Formula & Space group & System & Functional & Remark & Electron band mass [m_e] \\
\hline
NiPS3 & C2/m & -0.5% biaxial strain in the (001) plane & r2SCAN & doubtful & 1.76 \\
SnTiPb$_2$O$_6$ & Pmm2, no. 25 & - & LDA & - & 0.68 \\
ScAlN2 & P3m1 & - & PBE & - & 1.02 \\
Y$_3$Si$_6$N$_{11}$ & P4bm, no. 100 & under biaxial strain of -1.5% in the (001) plane & r2SCAN & doubtful & 1.11 \\